According to HSE06-D3(BJ)//r²SCAN+rVV10 with a ωB97M-V cluster correction, the etch step (*Ge)2(*GeI)GeI + HI(g) → (*Ge)(*GeI)GeI2 + *GeH (HI breaking the Ge-Ge back bond) on I-terminated Ge(100)-(2×1) (one I per dimer atom) (1.28 nm² supercell) (remark: not checked against measurements) has an E<sub>ads</sub> of the reactant (negative if bound) of -0.28 eV and a reaction energy from separated reactants to product of 0.94 eV.

According to rev-vdW-DF2//r²SCAN+rVV10, the etch step (*GeCl)(*Si)2SiCl + H(g) → Si-H-Si, with the radical bridging the two atoms whose bond has parted (H• breaking the Si-Si back bond) on Si<sub>0.5</sub>Ge<sub>0.5</sub>(100)-(2×1) with one Cl per dimer atom (before the step the site Si has bonds of 2.05 (to Cl), 2.35 and 2.36 (to Si) and 2.47 Å (to Ge), 1.22 nm² slab cell) (remark: not checked against measurements; one random arrangement of the alloy) has a reactant adsorption energy before reaction (negative means binding) of -0.06 eV.

According to HSE06-D3(BJ)//r²SCAN+rVV10 with a ωB97M-V cluster correction, the reaction N-H* + ZrCp(NMe2)3 → N-Zr(C5H5)(NMe2)2* + HNMe2 (first ligand exchange) on α-cristobalite SiO<sub>2</sub>(101) with NH<sub>2</sub> at an areal density of 4.9 × 10¹⁴ cm⁻² (1.63 nm² surface cell) (remark: not checked against measurements; the surface is metastable, as it has a lower form) has an E<sub>ads</sub> before reaction (negative = bound) of -0.96 eV, a ΔE from infinitely separated reactants to infinitely separated products of -0.77 eV, a reaction energy ΔE<sub>r</sub> before product desorption, referenced to the separated reactants of -1.11 eV and a desorption energy of the gas-phase product of 0.34 eV.

According to rev-vdW-DF2//r²SCAN+rVV10, the etch step (*Si)2SiBr2 + HCl(g) → (*Si)SiBr2Cl + *SiH (HCl breaking the Si-Si back bond; once the site has reacted with 1 Br2) on Br-terminated Si(100)-(2×1) (one Br per dimer atom) (1.18 nm² supercell) (remark: not checked against measurements; includes the strain of a crowded layer; one ligand starts as a bridge to another atom) has an E<sub>ads</sub> of the reactant (negative if bound) of -0.22 eV, a reaction energy from separated reactants to product of 0.20 eV and an E(product) − E(separated reactants) at the best site found of -0.55 eV.